Simulation summary

| formula | symmetry | experimental value | functional | remark | formation energy [eV per atom] |
|---|---|---|---|---|---|
| CsAlSiO4 | Pnc2 | - | RPBE | doubtful: it includes the strain energy of another functional's geometry | -2.55 |
| zinc blende MgTe | - | MgTe (wurtzite, P63mc): formation enthalpy -209.2 kJ/mol (298 K) | AM05 | - | -0.81 |
| orthorhombic NbMo3Se8 | Pmm2 | - | r2SCAN | doubtful: it includes the strain energy of another functional's geometry | -0.79 |
| Ga5AlP6 | Cm | - | TPSS | doubtful: it includes the strain energy of another functional's geometry | -0.45 |
| monoclinic HfPdSe4 | P2/m | - | rev-vdW-DF2 | - | -0.74 |
| tetragonal ZrAlC2 | P4/mmm | - | TPSS | - | -0.13 |
| orthorhombic MgIn3 | Cmmm | - | SevenNet-0 (machine-learned potential) | doubtful: it relaxed to a cell whose proportions differ from the given one's by over 8% | -0.03 |
| monoclinic NbRe3S4Se4 | Pm | - | PBE+D3(BJ) | - | -0.61 |
| tetragonal Ge4SSe3 | P4/mmm | - | SevenNet-l3i5 (machine-learned potential) | - | -0.20 |
| trigonal In3AlGa2P6 | P31m | - | SCAN | - | -0.40 |
| Tl2ClI | Amm2 | - | r2SCAN | doubtful: it includes the strain energy of another functional's geometry | -0.98 |
| tetragonal LaCuOS | P4/nmm | - | PBEsol | - | -2.14 |
| rhombohedral PbGeSe3 | R3m | - | rev-vdW-DF2 | - | -0.22 |
| cubic Zn3Sb2 | Pn-3m | Zn3Sb2 (phase not stated): formation enthalpy -30.5 kJ/mol (298 K) | PET-OMAD-S (machine-learned potential) | - | 0.17 |
| FeSi-type CoGe | - | - | r2SCAN | doubtful: it includes the strain energy of another functional's geometry | -0.05 |
| PbSb2Te4 | I-4m2 | - | PET-OMAD-S (machine-learned potential) | - | -0.06 |
| tetragonal Ni2AuSn | P4/mmm | - | r2SCAN | - | -0.04 |
| Hf2ZrTiO8 | I-42m | - | PBE | doubtful: it includes the strain energy of another functional's geometry | -3.31 |
| orthorhombic SnGe2SiO8 | Cmmm | - | LDA | doubtful: it includes the strain energy of another functional's geometry | -2.24 |
| trigonal Co2CuAl2 | P3m1 | - | PBE | doubtful: it includes the strain energy of another functional's geometry | -0.15 |
| ZrWN2 | P-6m2 | - | SevenNet-0 (machine-learned potential) | - | -0.86 |
| orthorhombic GeSnSe2 | Pma2 | - | MACE-MPA-0 (machine-learned potential) | doubtful: it includes the strain energy of another functional's geometry | -0.31 |
| cubic CsOs2S6 | Fd-3m | - | r2SCAN | doubtful: it includes the strain energy of another functional's geometry | -0.17 |
| cubic PtIrSi | F-43m | - | optB88-vdW | doubtful: it includes the strain energy of another functional's geometry | -0.57 |